{"formula": "(100)-oriented tetragonal TaGeSb surface", "sg": "P4/nmm, tetragonal", "case": "d_slab = 11.1 Å", "xc": "mBEEF", "remark": "doubtful: it includes the strain energy of another functional's geometry", "E_surf [J m-2]": 1.5}
{"formula": "Y3Ru3Zn8", "sg": "C2/m", "case": "Au substituting for Ru (8-fold site), 1 in 6", "xc": "HSE", "average DOS within approximately ±0.4 eV of the Fermi level [states/eV per atom]": 0.494}
{"formula": "beta′-MoO3", "sg": "P21/c, monoclinic", "xc": "MS1", "theoretical widest DOS gap near the Fermi level E_F [eV]": 1.868, "theoretical gap between the highest occupied and lowest unoccupied levels [eV]": 1.868, "observed": "MoO3 (Pnma): band gap 2.9 eV"}
{"formula": "La5Pb3Se", "sg": "P63/mcm", "case": "neutral C interstitial, 36-atom cell", "xc": "HSE", "average DOS within approximately ±0.4 eV of the Fermi level [states/eV per atom]": 0.416}
{"formula": "orthorhombic Fe6Co3Pt4Ni3", "sg": "Cmmm, orthorhombic", "case": "Ir(Co) (next to 8 Fe and 4 Pt), 1 of 6 replaced", "xc": "SevenNet-l3i5 (machine-learned potential)", "energy of substitution [eV]": 0.2}
{"formula": "Cr4TiSe8", "sg": "P-3m1", "case": "As substituting for Se (4-fold site), 1 in 16", "xc": "PBEsol+DMFT", "highest long-lived on-site d-electron moment in the paramagnetic (PM) phase [μB]": 3.207, "largest instantaneous d-shell magnetic moment [μB]": 3.464}
{"formula": "tetragonal LaTeSe2O", "sg": "P4/nmm, tetragonal", "xc": "r2SCAN-L", "theoretical energy gap [eV]": 0.0}
{"formula": "tetragonal Co8Sn", "sg": "I4/mmm, tetragonal", "xc": "r²SCAN", "lattice constant a [Å]": 7.674, "c-axis length [Å]": 3.622, "density ρ [g/cc]": 9.188, "mean nearest-neighbor separation [Å]": 2.411, "shortest interatomic distance [Å]": 2.382}